formula & symmetry & system & method & remark & result \\
\hline
bare Co(0001) & - & I atom (bonded to 3 Co of the surface; one of 2 alike) of reacted SiH2I2 (split into SiH (on Co), H (on Co) and 2 × I (on Co)), coverage 1.19 per nm² & r2SCAN ΔSCF on r2SCAN+rVV10 geometries & its lab check passed, but had no case like this; other products may be lower & iodine 3d5/2 electron binding energy below the Fermi level after calibration against a single experimental peak 619.54 eV \\
Ir(CH₂CHCH₂)₂* + O* -> Ir(CH₂CHCH₂)(CH₂CCH₂)* + OH* on Ir (111) & - & - & rev-vdW-DF2 & the barrier may be far too high, as the path may not begin at the reactant's lowest pose & C-H bond length in the transition state (breaking bond) 1.30 angstrom; H-O bond length in the transition state (forming bond) 1.32 angstrom; rigid-slab imaginary frequency at the first-order saddle point, given as a positive number 1250 cm^-1; net Bader charge of the adsorbate at the transition state -0.53 e; zero-point energy correction to the forward activation energy -0.14 eV \\
(O₂)_i in a-InGaZnO₄ & - & at a site beside a void where it rests at charge 0 as a triplet O2 molecule, with O bonded to no metal, and O bonded to no metal, Fermi level at the conduction band minimum, against O2 gas & DD-PBE0 & a learned potential made the glass; not checked against measurements, and a related check on crystals missed; without dispersion; one site in one model & formation energy in charge state -1 -0.22 eV; formation energy in charge state -2 -0.86 eV \\
the gas-phase dissociative electron attachment e⁻ + IrFCl3 → IrFCl2⁻ + Cl & - & - & B2GP-PLYP-D3(BJ)//ωB97X-D3(BJ) & not checked against measurements & thermodynamic threshold energy at 0 K -0.84 eV \\
gas-phase reaction BiH2(SH) → BiH + H2S & - & - & CCSD(T)//PBE0-D3(BJ) & not checked against measurements; the products need a change of spin & one-step enthalpic barrier at 298 K 121.2 kJ/mol \\
short-circuited Pt(001)/PbTiO₃(001)/Pt(001) capacitor with a tetragonal P4mm film & - & 17 cation planes thick, ending in TiO2, fcc Pt strained to fit the film, abrupt single-domain model, with Sn in place of all the outermost cations at its top interface, polarized away from the top interface & RPBE on r2SCAN+rVV10 geometries & the same calculation in HSE06 missed its lab check & n-type Schottky barrier with polarisation pointing away from the interface 0.67 eV; φBn at the interface where P points from the film into the electrode 0.39 eV; hole barrier height for polarization directed away from the interface 1.12 eV; hole injection barrier at the electrode to which the polarization points 1.39 eV \\
diamond cubic Si & Fd-3m & C on Si's site next to Zn on Si's site, charge -2, C3v symmetry, local vibrational mode: the only one, 2-fold degenerate & RPBE at r2SCAN's lattice & - & harmonic wavenumber for a supercell of 64 lattice sites with single-k-point sampling 668 cm^-1 \\
fluorosilicate glass (SiOF) with 7% F (modelled as Si36F8O68) & - & reaction Si-O + HCl → Si-Cl + H-O of one molecule with one Si-O bond, mean over 3 typical bonds & r2SCAN+rVV10 & this method missed its lab check on reaction energies; the glass is a bond-switching model; at some sites the attacked bond doesn't fully break & ΔEr with respect to the isolated gas molecule and the empty glass host (exothermic if < 0) 0.91 eV \\
amorphous HfO₂ surface with an OH density of 6.7 nm⁻² & - & reaction O-H* + Hf(MeCp)2Me(OMe) → O-Hf(MeCp)2Me* + MeOH (Hf(MeCp)2Me(OMe) = methoxo(methyl)bis(methylcyclopentadienyl)hafnium) at a full inhibitor layer of butylphosphonic acid (bound by BuPO3H2 + OH* → PC4H10O3* + H2O; 3.3 per nm²), less one molecule per cell,, 1.19 nm² cell, gas at 10 Pa & transition-state theory on r2SCAN+rVV10 & not checked against measurements; from a constrained structure, not a true saddle; one patch of a glass that a learned potential made; with estimated vibrations & log10 of the first-order pre-exponential factor for reaction of the adsorbed species in s⁻¹ at 250 °C 10.8; decadic logarithm of the rate coefficient in s⁻¹ for reaction out of the adsorbed state at 250 °C 0.2 \\
gas-phase dissociative electron attachment e⁻ + SnH(NMe2) → Sn(NMe2)⁻ + H & - & - & r2SCAN-D4//ωB97X-D3(BJ) & not checked against measurements & thermodynamic threshold energy at 0 K 1.89 eV \\
α-quartz SiO₂ & P3₂21, #154 & Al_{Si}–B_{Si} complex, charge -1, spin 1/2, about C1 symmetry & PBEsol on HSE06 geometries & HSE06, which gave the structure, may spread the hole too far & net spin magnetization summed over all Al sites 0.00 electrons; net spin magnetization summed over all B sites -0.01 electrons; net spin magnetization summed over all O sites 1.01 electrons; net spin magnetization summed over all Si sites 0.00 electrons \\
V_O with added F near the a-Al₂O₃/a-InGaZn₄O₇ interface & - & 2.2 Å into the amorphous InGaZn4O7 from interface 1 & DFT-HSE06 & one site in one model & total spin moment in charge state +1 0.00 Bohr magnetons; shortest interatomic distance from the F atom to a bonded neighbour, Zn, charge state +1 2.095 angstrom; IAO charge of the F atom, charge state +1 -0.79 e \\
reaction Co(acac)3(g) + AlH3(N(CH3)3)(g) → CoAl(s) + 11/2 C2H4(g) + HCN(g) + 6 CO(g) + 5 H2(g) & - & acac: acetylacetonate & r2SCAN+rVV10//rev-vdW-DF2 & this method missed its lab check, putting depositions too far uphill & reaction energy from total electronic energies 14.71 eV; free energy of reaction, ΔGr, at 200 °C and a partial pressure of 1 bar for each gas 1.87 eV; free energy of reaction, ΔGr, at 300 °C and a partial pressure of 1 bar for each gas -0.45 eV; free energy of reaction, ΔGr, at 400 °C and a partial pressure of 1 bar for each gas -2.76 eV \\
polar Pca2₁ phase of HfO₂ with 6.25 cat.% Sc and compensating vacancies on 1.56% of O sites & - & (001) film at -2% biaxial strain, one quasi-random Hf30Sc2O63 cell, single domain, axis 1 the long one and 3 along the polarization as counted from fluorite & DFT-r2SCAN & not checked against measurements & d33,f (clamped film, out-of-plane) -1.20 pm/V \\
reaction Ru(cymene)(tmm)(g) + 14 (CH3)2NNH2(g) → Ru(s) + 14 CH3NCH2(g) + 14 HCN(g) + 24 H2(g) & - & cymene: p-cymene, tmm: trimethylenemethane & r2SCAN+rVV10//rev-vdW-DF2 & this method missed its lab check, putting depositions too far uphill & reaction energy from total electronic energies 30.47 eV; free energy of reaction, ΔGr, at 200 °C and a partial pressure of 1 bar for each gas -2.16 eV; free energy of reaction, ΔGr, at 300 °C and a partial pressure of 1 bar for each gas -7.51 eV; free energy of reaction, ΔGr, at 400 °C and a partial pressure of 1 bar for each gas -12.94 eV \\
aqueous process yielding P(O)(OH)₂(OSiH(OSiH₃)₂) + SiH₃(OH) from H₃PO₄ + SiH(OSiH₃)₃ & - & undissociated molecules at 1 mol/L in pure water, no explicit solvent & ωB97M-V/SMD//B3LYP-D4 & checked against only a few measurements & Gibbs free energy of reaction at 25 °C 12.5 kJ/mol; ΔE_elec of reaction 0.1 kJ/mol \\
gas-phase dissociative ionization e⁻ + SiEt(OMe) → SiEt + OCH3⁺ (rearranged) + 2 e⁻ & - & - & ωB97M-V//ωB97X-D3(BJ) & not checked against measurements & thermodynamic threshold energy at 0 K 11.89 eV \\
bare (110) face of tungsten & - & reaction MoOCl4 → MoOCl3* + Cl* at a full inhibitor layer of ethanol (bound by EtOH → C2H5O* + ½ H2; 6.7 per nm²), 1.48 nm² cell, gas at 10 Pa & transition-state theory on rev-vdW-DF2//r2SCAN+rVV10 & not checked against measurements; each molecule is taken to wait as the bound ion; from a constrained structure, not a true saddle; the adsorbed precursor is ionized, so this holds only at about one per cell; the top may be a constrained point on the way into the layer; with estimated vibrations & decadic logarithm of the rate coefficient in s⁻¹ for reaction out of the adsorbed state at 400 °C -3.4 \\
monoclinic ZrO₂(1̄11), hydroxylated (4.5 bridging OH per nm²) & - & reaction O-H* + Ru(tmm)(CO)3 → O-Ru(CO)3(tmm·H)* (Ru(tmm)(CO)3 = tricarbonyl(trimethylenemethane)ruthenium) at a full inhibitor layer of (dimethylamino)trimethylsilane (bound by SiMe3(NMe2) + H* → SiC3H9* + C2H7N; 3.0 per nm²), less one molecule per cell,, 1.33 nm² cell & HSE06-D3(BJ)//r2SCAN+rVV10 & not checked against measurements & ΔE‡ relative to the separated reactants 0.43 eV; energy barrier with respect to the adsorbed state 1.30 eV; change in transition-state energy on inhibition, inhibited minus uninhibited, most favourable site on each surface 0.24 eV; reaction energy before product desorption, relative to the separated reactants -0.03 eV \\
cubic BAs & F-43m & interstitial Ni & DD-RSH-CAM & a lower state may be missing; less sure for a partly filled d or f shell; this method missed its lab check & (1+/0) level relative to the valence band maximum 1.24 eV; (1+/0) level's depth below the conduction band minimum 0.55 eV \\
NiSi (nickel silicide) & Pnma, #62 & freestanding (010) thin film (t = 3 nm), 18 atomic layers & RPBE on rescaled r2SCAN geometries & not checked against measurements & energy ΔE above the bulk crystalline phase (T = 0 K) 0.083 eV atom⁻¹; excess energy normalized by the nominal surface area at 0 K 1.64 J/m² \\
hafnium-doped wurtzite GaN (18.8% of the cation sites) with 6.25% compensating cation vacancies & - & stress-free, one quasi-random Ga36Hf9N48 cell & DFT-HSE06 & the same calculation in r2SCAN+rVV10 missed its lab check & high-frequency dielectric constant perpendicular to the c axis 5.34; high-frequency dielectric constant parallel to the c axis 5.50 \\
aqueous [Cu(C2H8N2)(OH)] & - & distorted T-shaped, singlet, ligand bound by 2 amine N; ligand, in any protonation state: ethylenediamine & B3LYP-D4/C-PCM with no outer waters & - & O–H bond length for the most positively charged H 0.967 angstrom; zero-point vibrational energy (ZPVE) 329.4 kJ/mol; co-ordination number of the copper centre 3 \\
gaseous WO2(OiPr)2⁺ & - & doublet, cation of: diisopropoxodioxotungsten & ωB97X-D3(BJ) & - & Hirshfeld partial charge on tungsten 1.01 e; minimum Hirshfeld atomic charge among terminal O atoms on the central W -0.22 e; max q_Hirshfeld(terminal O on central W) -0.09 e; Hirshfeld charge on each isopropoxo ligand 0.15 e; Hirshfeld spin on W -0.04; lowest Hirshfeld atomic spin population of any monatomic O ligand on the central W 0.16 \\